According to PBEsol ΔSCF on HSE06 geometries, an O atom (bonded to 1 P at 1.60 Å and 1 Ge at 1.75 Å with an angle of 141°; bonded to the added P; 3.5 Å into the amorphous GeO2 from the interface) at a Ge dangling bond (backed by three O) with P in place of the Ge (charge 0; 5.1 Å into the amorphous GeO2 from the interface) in a stack of nitrided GeO2 film on the Ge(001) substrate (remark: atoms' shifts narrowly missed their lab check; one small model of the interface) has an O 1s core-level shift relative to the same atom in the defect-free structure of 0.40 eV, an O 1s initial-state shift referenced to the same atom without the defect of 0.25 eV and a final-state contribution to the O 1s core-level shift relative to the same atom without the defect of 0.15 eV. According to HSE06 ΔSCF on r2SCAN geometries, an O atom (neighbours Ga at 1.88 Å (which has 5 O), Ga at 1.89 Å (4 O), Zn at 1.95 Å (5 O), Zn at 2.47 Å (5 O)) in amorphous gallium zinc oxide with an atomic Ga:Zn ratio of 1:1 (defect-free, quenched sample 7) (remark: not checked against measurements; a learned potential made the glass) has an O 1s core-level binding energy shift relative to the O average in the defect-free film of -0.40 eV. According to PBEsol ΔSCF on r2SCAN geometries, a Ca-for-Al substitution complexed with a Si-for-Al substitution (CaAl–SiAl) in sapphire (aluminium oxide) (charge -2, atom: O with 1 Si at 1.67 Å, 2 Al at 1.83 to 2.02 Å and 1 Ca at 2.13 Å, 1.7 Å from the defect) (remark: such values missed their lab check) has an O 1s BE shift vs. pristine crystal of -0.68 eV. At the r2SCAN ΔSCF on r2SCAN+rVV10 geometries level, an O atom (bonded to C, and to Ge of the surface; accepting an H bond from O) of intact adsorbed hexafluoroacetylacetone (enol) on pristine p(2×2)-reconstructed Ge(100) with buckled dimers (coverage 0.78 per nm²) (remark: not checked against measurements) shows an O 1s XPS binding-energy shift relative to O bonded to C in gaseous 1,1,1,5,5,5-hexafluoro-2,4-pentanedione of -2.37 eV, an initial-state part of the O 1s shift (relative to O bonded to C in gaseous Hhfac) of -0.27 eV and a screening contribution to the O 1s CLS vs. O bonded to C in gas-phase hfacH of -2.10 eV. At the r2SCAN ΔSCF on HSE06 geometries level, an O atom (bonded to 3 Al at 1.73 to 1.90 Å; 4.3 Å from the defect's centre; 2.1 Å into the amorphous Al2O3 from the interface) at an O vacancy with 2 N in place of 2 O beside it (charge 0; 0.6 Å into the amorphous InGaZnO4 from the interface) in a stack of a-Al2O3 on a-InGaZnO4 (remark: atoms' shifts narrowly missed their lab check; one small model of the interface; includes a wider rearrangement of the stack) shows an O 1s core-level shift relative to the same atom in the defect-free structure of 0.05 eV. At the r2SCAN ΔSCF level, an O atom (bonded to 1 Al at 1.82 Å and 2 Hf at 2.06 to 2.10 Å; bonded to the added Al; 1.8 Å into the monoclinic HfO2(001) from the electrode's outer plane) at Al on Ti's site (in the electrode's outer plane) in a stack of Ti3AlC(001)/m-HfO2(001)/Ti3AlC(001) stack (remark: atoms' shifts narrowly missed their lab check; one small model of the interface; the stack's own moments are left out; the shift's zero is unsure by a few tenths of an eV) shows an O 1s core-level shift relative to the mean binding energy 3 to 5.5 Å from the metal in defect-free monoclinic HfO2(001) of -0.65 eV. At the HSE06 ΔSCF on r2SCAN geometries level, an O atom (neighbours Ga at 1.87 Å (which has 4 O), Ga at 1.90 Å (5 O), Ga at 2.15 Å (3 O); 3.08 Å from the defect) at an O vacancy holding one H (charge -1; as H on metal; the missing O was bonded to 3 Ga; nearest metals Ga at 1.8 Å, Ga at 1.8 Å, Ga at 2.0 Å, Ga at 3.3 Å and Ga at 3.6 Å) in amorphous indium gallium oxide with an atomic In:Ga ratio of 1:5 (remark: not checked against measurements; a learned potential made the glass; metals trap two of the electrons, and in HSE06 such forms are almost never as stable as charge +1; without the cell's charged background, about 0.2 eV higher per unit of positive charge) shows an O 1s core-level binding energy shift relative to the O average in the defect-free film of -0.15 eV. According to LAK ΔSCF on r2SCAN geometries, an O atom (neighbours Zn at 1.93 Å (which has 4 O), Zn at 2.01 Å (5 O), Zn at 2.10 Å (4 O), In at 2.14 Å (5 O); 2.03 Å from the defect) at an O vacancy (charge +2; the missing O was bonded to 2 In and 2 Zn; nearest metals In at 2.4 Å, In at 2.4 Å, Zn at 2.5 Å, Zn at 2.5 Å and Zn at 2.8 Å) in amorphous indium zinc oxide with an atomic In:Zn ratio of 1:2 (remark: not checked against measurements; a learned potential made the glass; includes a lasting rearrangement of the glass; without the cell's charged background, about 0.2 eV higher per unit of positive charge) has an O 1s core-level binding energy shift relative to the O average in the defect-free film of 0.61 eV. At the HSE06 ΔSCF on r2SCAN geometries level, an O atom (neighbours Ga at 1.84 Å (which has 4 O), Zn at 1.93 Å (4 O), Zn at 2.04 Å (4 O); 2.97 Å from the defect) at an O vacancy holding one H (charge -1; as H on metal; the missing O was bonded to 1 Ga and 3 Zn; nearest metals Zn at 1.6 Å, Zn at 1.8 Å, Ga at 1.9 Å, Zn at 2.0 Å and In at 3.4 Å) in amorphous InGaZnO4 (a-InGaZnO4) (remark: not checked against measurements; a learned potential made the glass; metals trap two of the electrons, and in HSE06 such forms are almost never as stable as charge +1; without the cell's charged background, about 0.2 eV higher per unit of positive charge) shows an O 1s core-level binding energy shift relative to the O average in the defect-free film of -0.34 eV. According to HSE06 ΔSCF on r2SCAN+rVV10 geometries, an O atom (in HO2; bonded to H and O; donating an H bond to S) of reacted O3 (split into HO2 (with H from the slab, on S) and HOS (with SH from the slab, on Zn)) on sphalerite-type ZnS(110) with one H2S for each top-layer Zn, one third of them dissociated into SH and H (coverage 0.82 per nm²) (remark: not checked against measurements; the surface is metastable, as it has a lower form; other products may be lower; less sure, as electrons probably drifted into a level that the hole pulls down) has an O 1s chemical shift relative to O with 2 O neighbors in gas-phase O3 of -9.40 eV. At the r2SCAN ΔSCF on HSE06 geometries level, an O atom (bonded to 3 Hf at 1.95 to 2.78 Å; 2.6 Å from the defect's centre; 7.2 Å into the amorphous HfO2 from the interface) at an O vacancy (charge +2; 5.3 Å into the amorphous HfO2 from the interface) in a stack of HfO2 layer on the (001) surface of silicon (remark: atoms' shifts narrowly missed their lab check; one small model of the interface; includes a wider rearrangement of the stack; atoms move off their sites; the defect has rebonded away from its first site; not converged with the cell's size) shows an O 1s core-level shift relative to the same atom in the defect-free structure of 0.65 eV. At the PBEsol ΔSCF on r2SCAN+rVV10 geometries level, an O atom (bonded to C and Si; one of 2 alike) of intact adsorbed SiPh(OMe)3 on dried amorphous SiO2 substrate with exposed, strained silicon sites and 1.4 × 10¹⁴ free OH groups per cm² (coverage 0.69 per nm²) (remark: not checked against measurements; one small patch, and a learned potential made the glass; the surface is metastable, as it has a lower form; at best metastable, as a reacted form is lower) shows a core-level O 1s binding-energy shift (relative to O bonded to C and Si in gaseous SiPh(OMe)3) of 0.97 eV. At the LAK ΔSCF on r2SCAN geometries level, an O atom (of a hydroxyl; neighbours Zn at 1.91 Å (which has 4 O), Zn at 2.03 Å (4 O), Zn at 2.19 Å (5 O); H at 1.027 Å; 1.03 Å from the defect) at interstitial H (charge -1; as a hydroxyl; nearest metals Zn at 2.2 Å, Zn at 2.4 Å, Zn at 2.5 Å, Zn at 2.6 Å and Zn at 2.7 Å) in amorphous gallium zinc oxide with an atomic Ga:Zn ratio of 1:2 (remark: a learned potential made the glass; metals trap two of the electrons, and in HSE06 such forms are almost never as stable as charge +1; includes a lasting rearrangement of the glass; without the cell's charged background, about 0.2 eV higher per unit of positive charge) shows an O 1s core-level binding energy shift relative to the O average in the defect-free film of 0.58 eV. At the HSE06 ΔSCF on r2SCAN geometries level, an O atom (neighbours Ga at 1.86 Å (which has 4 O), Ga at 1.94 Å (5 O), Zn at 2.05 Å (5 O), In at 2.36 Å (6 O); 2.26 Å from the defect) at an O vacancy (charge +2; the missing O was bonded to 1 In, 2 Ga and 1 Zn; nearest metals In at 2.3 Å, Ga at 2.3 Å, Ga at 2.4 Å, Zn at 2.9 Å and Ga at 3.0 Å) in amorphous In-Ga-Zn-O (In:Ga:Zn = 3:2:1) (remark: not checked against measurements; a learned potential made the glass; without the cell's charged background, about 0.2 eV higher per unit of positive charge) shows an O 1s core-level binding energy shift relative to the O average in the defect-free film of 0.61 eV. According to r2SCAN ΔSCF, a Nb-for-Zr substitution complexed with a H interstitial (Nb_Zr–H_i) in monoclinic zirconium oxide (charge 0, atom: O with 1 Nb at 1.96 Å and 2 Zr at 2.11 to 2.22 Å, 2.0 Å from the defect) (remark: such values missed their lab check) has an O 1s XPS chemical shift vs. the equivalent site in the defect-free crystal of 0.29 eV, an O 1s XPS chemical shift vs. the mean of all oxygen sites in the defect-free crystal of 0.07 eV, an initial-state component of the oxygen 1s XPS chemical shift, referenced to the same crystallographic site in the defect-free host of 0.46 eV and a final-state contribution to the O 1s core-level shift relative to the same site in the perfect crystal of -0.17 eV. According to r2SCAN ΔSCF on HSE06 geometries, an O atom (bonded to 3 Al at 1.75 to 1.95 Å; 2.4 Å from the defect's centre; 4.5 Å into the amorphous Al2O3 from the other interface) at interstitial H (charge -1; 4.7 Å into the amorphous Al2O3 from the interface) in a stack of a-HfO2 on a-Al2O3 (remark: atoms' shifts narrowly missed their lab check; one small model of the interface) has an O 1s core-level shift relative to the same atom in the defect-free structure of 0.14 eV. According to r2SCAN ΔSCF on r2SCAN+rVV10 geometries, an O atom (bonded to C, and to Ti of the surface; accepting an H bond from O) of intact adsorbed hexafluoroacetylacetone (enol) on TiN(111) with a complete NH monolayer at the would-be N positions (coverage 1.08 per nm²) (remark: not checked against measurements; an idealized termination; a bond of the surface opens) has a core-level O 1s binding-energy shift (relative to O bonded to C in gaseous Hhfac, after adding the adsorbate-free surface's work function) of -4.86 eV, an initial-state part of the O 1s shift (relative to O bonded to C in gaseous Hhfac, after adding the adsorbate-free surface's work function) of -2.76 eV and a final-state (screening) part of the O 1s shift (relative to O bonded to C in gaseous Hhfac, after adding the adsorbate-free surface's work function) of -2.10 eV. At the r2SCAN ΔSCF on HSE06 geometries level, an O atom (bonded to 3 Al at 1.82 to 1.88 Å; 4.3 Å from the defect's centre; 4.4 Å into the amorphous Al2O3 from the interface at the N face (000-1) of GaN) at interstitial H (charge +1; 2.6 Å into the amorphous Al2O3 from the interface at the Ga face (0001) of GaN) in a stack of Al2O3 on GaN(0001) (remark: atoms' shifts narrowly missed their lab check; one small model of the interface; the glass has partly ordered) shows an O 1s core-level shift relative to the same atom in the defect-free structure of 0.30 eV. According to r2SCAN ΔSCF on HSE06 geometries, an O atom (bonded to 2 Si at 1.57 to 1.78 Å with an angle of 152°; 2.3 Å from the defect's centre; 5.6 Å into the amorphous SiO2 from the interface) at interstitial H (charge -1; 4.5 Å into the amorphous SiO2 from the interface) in a stack of amorphous Al2O3 on amorphous SiO2 (remark: atoms' shifts narrowly missed their lab check; one small model of the interface; includes this model's interface dipole) has an O 1s BE shift (reference: mean peak position inside the amorphous Al2O3, defect absent) of -2.22 eV. According to r2SCAN ΔSCF on HSE06 geometries, an O atom (bonded to 2 Si at 1.61 Å with an angle of 135°; 3.5 Å from the defect's centre; 2.2 Å into the amorphous SiO2 from the interface) at a Ge dangling bond (backed by two Ge and one Si) with added F (charge 0; 0.2 Å into the amorphous SiO2 from the interface) in a stack of SiO2 film on a relaxed Si0.25Ge0.75(001) substrate (remark: atoms' shifts narrowly missed their lab check; one small model of the interface; the alloy is an ordered stand-in) has an O 1s BE shift (reference: mean peak position inside the amorphous SiO2, defect absent) of -0.58 eV. At the r2SCAN ΔSCF on HSE06 geometries level, an O atom (bonded to 1 Al at 1.77 Å and 3 Zr at 2.00 to 2.72 Å; 2.2 Å from the defect's centre; 0.3 Å into the amorphous ZrO2 from the interface) at an O vacancy (charge 0; 0.5 Å into the amorphous Al2O3 from the interface) in a stack of a-ZrO2 on a-Al2O3 (remark: atoms' shifts narrowly missed their lab check; one small model of the interface) shows an O 1s BE shift (reference: mean peak position inside the amorphous ZrO2, defect absent) of 0.77 eV. At the HSE06 ΔSCF on r2SCAN geometries level, an O atom (of a hydroxyl; neighbours In at 2.13 Å (which has 6 O), In at 2.16 Å (6 O); H at 0.985 Å; 0.98 Å from the defect) at interstitial H (charge +1; as a hydroxyl; nearest metals In at 2.5 Å, In at 2.6 Å, In at 2.7 Å, In at 2.7 Å and Ga at 3.2 Å) in amorphous indium gallium oxide with an atomic In:Ga ratio of 2:1 (remark: a learned potential made the glass; without the cell's charged background, about 0.2 eV higher per unit of positive charge) shows an O 1s core-level binding energy shift relative to the O average in the defect-free film of 1.07 eV. According to LAK ΔSCF on r2SCAN geometries, an O atom (neighbours In at 2.14 Å (which has 5 O), In at 2.14 Å (6 O), In at 2.23 Å (6 O), In at 2.30 Å (6 O)) in amorphous In-Zn oxide (In:Zn = 5:1) (defect-free, quenched sample 6) (remark: not checked against measurements; a learned potential made the glass) has an O 1s core-level binding energy shift relative to the O average in the defect-free film of -0.09 eV. At the HSE06 ΔSCF level, an O atom (bonded to 1 Al at 1.91 Å, 1 Zn at 2.05 Å and 2 In at 2.17 to 2.28 Å; 2.5 Å from the defect's centre; 0.5 Å into the amorphous InGaZn4O7 from the interface) at interstitial O (charge -2; 0.6 Å into the amorphous Al2O3 from the interface) in a stack of a-Al2O3 on a-InGaZn4O7 (remark: atoms' shifts narrowly missed their lab check; one small model of the interface; includes a wider rearrangement of the stack) shows an O 1s BE shift (reference: mean peak position inside the amorphous InGaZn4O7, defect absent) of -0.43 eV.